Formula; System; Theory; Remark; Result
Si; vanadium in an interstitial position, lowest-energy structure taken separately for each charge; r2SCAN; the spin is unsure; "charge-state transition level (2+/+) referenced to the VBM 0.21 eV; pressure dependence of the (+2/+1) level above E_V, d(E_T − E_V)/dP -9 meV/GPa; rate of change with pressure of E_C − E_T for the (+2/+1) level -9 meV/GPa"
single-silanol-terminated (101) surface of α-cristobalite SiO₂ with a hydroxyl density of 4.9 nm⁻²; "etch step (*CH2)(*O)2SiF + HF(g) + HF(g) → (*CH2)(*O)SiF2 + *OH + HF(g) (HF breaking the Si-O back bond, with a second HF as the proton's relay; CH2 in place of one of the site's O neighbours), periodic slab with a lateral area of 1.63 nm²"; HSE06-D3(BJ)//r2SCAN+rVV10 with a CCSD(T) cluster correction; not checked against measurements; "E_coads (both molecules before reaction, negative when bound) -1.24 eV; ΣE(isolated products) − ΣE(isolated reactants) 0.22 eV; reaction energy ΔE_r (free reactants to adsorbed products, desorption excluded) -0.26 eV"
underdense amorphous InGaZnO₄ of density 5.24 g/cm³; "Ga atom (neighbours O at 1.81, 1.84, 1.85 and 1.88 Å; nearest metal Ga at 3.04 Å; 4.34 Å from the defect) at an O vacancy (charge +1; the missing O was bonded to 2 Ga and 1 Zn; nearest metals Ga at 1.7 Å, Ga at 1.8 Å, Zn at 3.3 Å, Ga at 3.9 Å and In at 3.9 Å)"; LAK on r2SCAN geometries; "not checked against measurements; a learned potential made the glass; the isotropic part lacks core polarization; this form is never the stable one in HSE06"; "⁶⁹Ga isotropic hyperfine coupling constant 86.0 MHz; ⁶⁹Ga hyperfine tensor principal component with the smallest absolute value 83.0 MHz; principal value of A(⁶⁹Ga) with the second-largest magnitude 83.0 MHz; ⁶⁹Ga hyperfine tensor eigenvalue of greatest magnitude 93.0 MHz"
vacancy-compensated Ge-doped zinc-blende Al₀.₆₇Sc₀.₃₃N (Ge on 18.8% and vacancies on 6.25% of cation sites); unstressed, disorder represented by a single Al₂₀Sc₁₆Ge₉N₄₈ quasirandom cell; LDA; not checked against measurements; energy relative to the wurtzite-type (B4) structure 100.3 meV per formula unit